## amorphous WO3 with 4.1 OH per nm² (a model of tungsten's native oxide) versus methylated amorphous SiO2 (a model of SiOCH), with 2.8 Si-CH3 and 1.4 OH per nm², initial uptake of bis(ethylcyclopentadienyl)ruthenium after the inhibitor (dimethylamino)trimethylsilane (100 Pa; a layer with a one-molecule gap in each cell wherever it stays, which leaves SiOCH with none), precursor pressure at the surface 10 Pa
transition-state theory on HSE06-D3(BJ)//r2SCAN+rVV10 (no better than guessing on published processes) results
remark: r2SCAN+rVV10 missed its lab check on sticking probabilities; first steps on ideal surfaces, not a film's selectivity; one patch of a glass that a learned potential made; the limits are for a further step that takes 1 s or no time; the slab may have a lower form; this approach missed its lab check on selectivity; uptake on SiOCH may be too high; uptake on oxidised W may be too low
lower limit of log10(uptake rate on oxidized W / uptake rate on SiOCH) at 150 °C: -13.2
upper bound of the log10 uptake-rate ratio of oxidised W to SiOCH at 150 °C: -9.9